With r2SCAN+rVV10, we obtain for the etch step (*Si)2(*SiF)SiF + H2O(g) → (*Si)2SiF(OH) + *SiHF (H2O breaking the Si-Si dimer bond) on dimerized Si(100)-(2×1) with one terminal Si-F bond per dimer atom (1.18 nm² cell) (remark: this method missed its lab check on barriers) an activation energy from the adsorbed state of 1.15 eV, a transition-state energy relative to the separated reactants of 0.62 eV and an energy barrier for the reverse reaction of 1.99 eV.
With r2SCAN+rVV10, we obtain for the reaction O-SiMe2(NMe2)* + N2H4 → O-SiMe2(NHNH2)* + HNMe2 (co-reactant's ligand exchange; following O-H* + SiMe2(NMe2)2 → O-SiMe2(NMe2)* + HNMe2; the grafted Si is bonded to one O of the surface) on alpha-cristobalite SiO₂ (101) surface, single silanol coverage 4.9 /nm² (1.63 nm² cell) (remark: this method missed its lab check on barriers; a higher saddle may lie on the way) an activation energy from the adsorbed state of 1.29 eV, a transition-state energy relative to the separated reactants of 0.41 eV and a reverse reaction barrier relative to the adsorbed product state of 0.55 eV.